Calculated properties

We ran PET-OMat-S (machine-learned potential) on Ca4As2HBr in R-3m (R-3m order with 20% unlike pairs) (remark: doubtful: the cell's symmetry or starting geometry may have kept it from a lower structure) and found that its energy relative to the R-3m order with 40% unlike pairs is 215.5 meV/atom. We ran r2SCAN+rVV10 on SiSb2Te4 in R3m (R3m order with 30% unlike pairs) and found that its energy relative to the R-3m order with 40% unlike pairs is 0.564 meV/atom.